{"compound": "CuRu4Ti5", "space_group": "No. 83", "system": "V(Ti)^{0} (next to 8 Ru), 30-atom host supercell, chemical potentials taken from the elemental phases", "method": "DFT-PBEsol", "ΔEf [eV]": 3.50}
{"compound": "Os2KCsF12", "space_group": "No. 166", "method": "AM05", "net magnetic moment μ [μB/atom]": 0.38}
{"compound": "MnSi2", "space_group": "I4/mmm", "method": "MS0", "net magnetic moment μ [μB/atom]": 0.32}
{"compound": "Co4LaCaGe4", "space_group": "No. 123", "system": "(101) surface plane, thickness t = 11.1 Å", "method": "r²SCAN+rVV10", "E_vac − EF [eV]": 4.46}